Computed values

According to r²SCAN, Co at the Σ5 (001) twist grain boundary in fcc Rh (one segregated atom for every 0.72 nm² of boundary) (remark: not checked against measurements) has a segregation energy to the free surface, referenced to a substitutional solute in bulk Rh, most favourable site on either fracture surface (negative favours segregation) of -0.20 eV.

At the r²SCAN level, S segregant at the Ti-terminated Rh(111)/TiN(111) coincidence interface (solute coverage 1 atom per 1.00 nm², 16:13 coincidence cell, 13.9° rotation, TiN strained -0.4% and -0.4%) (remark: not checked against measurements; an idealized interface, with no sites tried inside the TiN; the conductor would break within itself first) shows a ΔE_seg^s, bulk Rh substitutional site → TiN fracture surface (negative if segregation is favored) of -4.70 eV.